Computed values

With r2SCAN+rVV10, we obtain for TlBeSbCl₆ (P3, no. 143) an energy above hull of 56 meV/atom, a cohesive energy of 3.17 eV/atom, a density of 3.69 g/cm³ and a formation energy with spin-orbit coupling of -1.269 eV/atom.
With r2SCAN+rVV10, we obtain for a neutral vacant Cl site (Va_Cl) in Te₃Cl₂ (P2₁/c, no. 14) (in the chlorine-rich limit, 4e position at fractional coordinates 0.22, 0.51, 0.67) a unrelaxed formation energy of 2.27 eV and a change of net moment of 1 μB.